DFT results

formula, symmetry, method, remark, result
Tl₃BS₃, No. 11, DFT-r2SCAN, -, effective hole mass mh* along the direction of largest mass 2.26 m_e; energy separation to the next band at the valence band maximum 0.58 eV; minimum interband spacing to the next-higher band over near-edge electron states 0.25 eV; smallest separation ΔE_min to the next band for near-edge hole states 0.35 eV; mean effective mass m* of the heavier charge carrier 0.65 m_e
half-Heusler HfIrSb, No. 216, r2SCAN+rVV10, -, effective hole mass mh* along the direction of largest mass 0.51 m_e; energy separation to the next band at the valence band maximum 0.00 eV; minimum interband spacing to the next-higher band over near-edge electron states 1.60 eV; smallest separation ΔE_min to the next band for near-edge hole states 0.00 eV; mean effective mass m* of the heavier charge carrier 0.51 m_e
Sr₃SiO, No. 74, DFT-r2SCAN, -, effective hole mass mh* along the direction of largest mass 0.30 m_e; energy separation to the next band at the valence band maximum 0.05 eV; minimum interband spacing to the next-higher band over near-edge electron states 0.00 eV; smallest separation ΔE_min to the next band for near-edge hole states 0.00 eV; mean effective mass m* of the heavier charge carrier 0.22 m_e
InSbSe, No. 156, r2SCAN+rVV10, -, effective hole mass mh* along the direction of largest mass 1.25 m_e; energy separation to the next band at the valence band maximum 0.54 eV; minimum interband spacing to the next-higher band over near-edge electron states 1.31 eV; smallest separation ΔE_min to the next band for near-edge hole states 0.44 eV; mean effective mass m* of the heavier charge carrier 0.14 m_e; electron vs. hole anisotropy contrast 2.0
ordered Hg₀.₅Zn₀.₅I₂, No. 11, DFT-r2SCAN, -, effective hole mass mh* along the direction of largest mass 1.78 m_e; energy separation to the next band at the valence band maximum 0.03 eV; minimum interband spacing to the next-higher band over near-edge electron states 0.55 eV; smallest separation ΔE_min to the next band for near-edge hole states 0.01 eV; energy of the lowest opposite-spin conduction state above the conduction band minimum 0.00 eV; splitting between the spin-up and spin-down valence band maxima 0.00 eV
2H-LiNbS2, P63/mmc, r2SCAN+rVV10, -, effective hole mass mh* along the direction of largest mass 0.63 m_e; energy separation to the next band at the valence band maximum 1.01 eV; minimum interband spacing to the next-higher band over near-edge electron states 0.48 eV; smallest separation ΔE_min to the next band for near-edge hole states 0.67 eV; energy of the lowest opposite-spin conduction state above the conduction band minimum 0.00 eV; splitting between the spin-up and spin-down valence band maxima 0.00 eV
FeGa3As4, P-4m2, r2SCAN+rVV10, -, effective hole mass mh* along the direction of largest mass 1.17 m_e; energy separation to the next band at the valence band maximum 0.48 eV; minimum interband spacing to the next-higher band over near-edge electron states 0.00 eV; smallest separation ΔE_min to the next band for near-edge hole states 0.29 eV
scheelite-type YVO4, I41/a, DFT-r2SCAN, -, effective hole mass mh* along the direction of largest mass 9.83 m_e; energy separation to the next band at the valence band maximum 0.00 eV; minimum interband spacing to the next-higher band over near-edge electron states 0.00 eV; smallest separation ΔE_min to the next band for near-edge hole states 0.00 eV; energy of the lowest opposite-spin conduction state above the conduction band minimum 0.00 eV; splitting between the spin-up and spin-down valence band maxima 0.00 eV
NaCaIBr₂, No. 12, r2SCAN+rVV10, -, effective hole mass mh* along the direction of largest mass 22.86 m_e; energy separation to the next band at the valence band maximum 0.10 eV; minimum interband spacing to the next-higher band over near-edge electron states 0.39 eV; smallest separation ΔE_min to the next band for near-edge hole states 0.00 eV; energy of the lowest opposite-spin conduction state above the conduction band minimum 0.00 eV; splitting between the spin-up and spin-down valence band maxima 0.00 eV
rock-salt strontium monoxide, No. 225, DFT-r2SCAN, -, effective hole mass mh* along the direction of largest mass 1.41 m_e; energy separation to the next band at the valence band maximum 0.00 eV; minimum interband spacing to the next-higher band over near-edge electron states 4.39 eV; smallest separation ΔE_min to the next band for near-edge hole states 0.00 eV; energy of the lowest opposite-spin conduction state above the conduction band minimum 0.00 eV; splitting between the spin-up and spin-down valence band maxima 0.00 eV
In₂ZrS₄Cl₂, No. 164, "a calculation of effective masses (r2SCAN on HSE06+D3's structure, without spin-orbit coupling)", -, effective hole mass mh* along the direction of largest mass 1.89 m_e; energy separation to the next band at the valence band maximum 0.36 eV; minimum interband spacing to the next-higher band over near-edge electron states 1.18 eV; smallest separation ΔE_min to the next band for near-edge hole states 0.00 eV; energy of the lowest opposite-spin conduction state above the conduction band minimum 0.00 eV; splitting between the spin-up and spin-down valence band maxima 0.00 eV
dirubidium peroxide, No. 71, DFT-r2SCAN, -, effective hole mass mh* along the direction of largest mass 4.06 m_e; energy separation to the next band at the valence band maximum 0.53 eV; minimum interband spacing to the next-higher band over near-edge electron states 1.44 eV; smallest separation ΔE_min to the next band for near-edge hole states 0.36 eV; energy of the lowest opposite-spin conduction state above the conduction band minimum 0.00 eV; splitting between the spin-up and spin-down valence band maxima 0.00 eV
HgBr, I4/mmm, DFT-r2SCAN, -, effective hole mass mh* along the direction of largest mass 5.00 m_e; energy separation to the next band at the valence band maximum 0.78 eV; minimum interband spacing to the next-higher band over near-edge electron states 4.23 eV; smallest separation ΔE_min to the next band for near-edge hole states 0.49 eV; larger of mean me* and mean mh* at the r²SCAN level 0.89 m_e; heavier-to-lighter carrier mean effective mass ratio (r2SCAN) 2.55
TlFeSe₂, No. 119, DFT-r2SCAN, or more, effective hole mass mh* along the direction of largest mass 50 m_e
RbFeSeS, No. 71, r2SCAN+rVV10, -, effective hole mass mh* along the direction of largest mass 5.72 m_e; energy separation to the next band at the valence band maximum 0.47 eV; minimum interband spacing to the next-higher band over near-edge electron states 0.00 eV; smallest separation ΔE_min to the next band for near-edge hole states 0.34 eV
Tl2SnCl6, Fm-3m, r2SCAN+rVV10, -, effective hole mass mh* along the direction of largest mass 1.53 m_e; energy separation to the next band at the valence band maximum 0.02 eV; minimum interband spacing to the next-higher band over near-edge electron states 4.01 eV; smallest separation ΔE_min to the next band for near-edge hole states 0.00 eV; mean effective mass m* of the heavier charge carrier 1.53 m_e; ratio of the larger to the smaller of the average electron and hole effective masses 3.39
CuGaI₄, No. 50, DFT-r2SCAN, -, effective hole mass mh* along the direction of largest mass 2.18 m_e; energy separation to the next band at the valence band maximum 0.02 eV; minimum interband spacing to the next-higher band over near-edge electron states 0.48 eV; smallest separation ΔE_min to the next band for near-edge hole states 0.00 eV; energy of the lowest opposite-spin conduction state above the conduction band minimum 0.00 eV; splitting between the spin-up and spin-down valence band maxima 0.00 eV
LuAsOI, No. 164, DFT-r2SCAN, -, effective hole mass mh* along the direction of largest mass 3.13 m_e; energy separation to the next band at the valence band maximum 0.67 eV; minimum interband spacing to the next-higher band over near-edge electron states 0.96 eV; smallest separation ΔE_min to the next band for near-edge hole states 0.57 eV; ⟨mh*⟩ parallel to the layers (r²SCAN) 3.13 m_e
half-Heusler lithium zinc nitride, -, DFT-r2SCAN, -, effective hole mass mh* along the direction of largest mass 0.872 m_e; energy separation to the next band at the valence band maximum 0.00 eV
Zn2GeSiAs4, P2221, r2SCAN+rVV10, -, effective hole mass mh* along the direction of largest mass 0.38 m_e; energy separation to the next band at the valence band maximum 0.10 eV; minimum interband spacing to the next-higher band over near-edge electron states 0.00 eV; smallest separation ΔE_min to the next band for near-edge hole states 0.03 eV; energy of the lowest opposite-spin conduction state above the conduction band minimum 0.00 eV; splitting between the spin-up and spin-down valence band maxima 0.00 eV
KLaO₂, No. 166, DFT-r2SCAN, -, effective hole mass mh* along the direction of largest mass 8.85 m_e; energy separation to the next band at the valence band maximum 0.02 eV; minimum interband spacing to the next-higher band over near-edge electron states 1.41 eV; smallest separation ΔE_min to the next band for near-edge hole states 0.00 eV
KMn₂SbSe, No. 12, r2SCAN+rVV10, or more, effective hole mass mh* along the direction of largest mass 50 m_e
magnesium nitride chloride, No. 166, r2SCAN+rVV10, or more, effective hole mass mh* along the direction of largest mass 50 m_e
palmierite-type lead(II) orthovanadate, -, r2SCAN+rVV10, -, effective hole mass mh* along the direction of largest mass 3.24 m_e; energy separation to the next band at the valence band maximum 0.68 eV; minimum interband spacing to the next-higher band over near-edge electron states 0.00 eV; smallest separation ΔE_min to the next band for near-edge hole states 0.38 eV; energy of the lowest opposite-spin conduction state above the conduction band minimum 0.00 eV; splitting between the spin-up and spin-down valence band maxima 0.00 eV
LiSr₂CuAs₂, No. 187, r2SCAN+rVV10, -, effective hole mass mh* along the direction of largest mass 1.22 m_e; energy separation to the next band at the valence band maximum 0.00 eV; limited DOS effective mass of electrons 1.66 m_e
KAcSiSe₄, No. 4, r2SCAN+rVV10, or more, effective hole mass mh* along the direction of largest mass 50 m_e
Bi₂HgS₄, No. 227, r2SCAN+D4, -, effective hole mass mh* along the direction of largest mass 1.62 m_e; energy separation to the next band at the valence band maximum 0.00 eV; p-type Fermi surface complexity factor Nv*K* 7.4
Li4HfTiN4, P2/m, DFT-r2SCAN, -, effective hole mass mh* along the direction of largest mass 3.80 m_e; energy separation to the next band at the valence band maximum 0.02 eV; minimum interband spacing to the next-higher band over near-edge electron states 0.23 eV; smallest separation ΔE_min to the next band for near-edge hole states 0.00 eV
LuInGa₂O₆, No. 157, DFT-r2SCAN, -, effective hole mass mh* along the direction of largest mass 6.67 m_e; energy separation to the next band at the valence band maximum 0.21 eV; minimum interband spacing to the next-higher band over near-edge electron states 1.59 eV; smallest separation ΔE_min to the next band for near-edge hole states 0.03 eV; energy of the lowest opposite-spin conduction state above the conduction band minimum 0.00 eV; splitting between the spin-up and spin-down valence band maxima 0.00 eV
B1 baria, -, DFT-r2SCAN, -, effective hole mass mh* along the direction of largest mass 1.05 m_e; energy separation to the next band at the valence band maximum 0.23 eV; minimum interband spacing to the next-higher band over near-edge electron states 4.11 eV; smallest separation ΔE_min to the next band for near-edge hole states 0.14 eV
CuTe2I, P21/c, r2SCAN+rVV10, -, effective hole mass mh* along the direction of largest mass 2.13 m_e; energy separation to the next band at the valence band maximum 0.25 eV; minimum interband spacing to the next-higher band over near-edge electron states 0.00 eV; smallest separation ΔE_min to the next band for near-edge hole states 0.00 eV; mh* (lightest in-plane direction) 1.09 m_e; in-plane hole effective mass anisotropy (max/min) 1.8
Bi2GeO5, Cmc21, DFT-r2SCAN, -, effective hole mass mh* along the direction of largest mass 5.89 m_e; energy separation to the next band at the valence band maximum 0.49 eV; minimum interband spacing to the next-higher band over near-edge electron states 1.10 eV; smallest separation ΔE_min to the next band for near-edge hole states 0.26 eV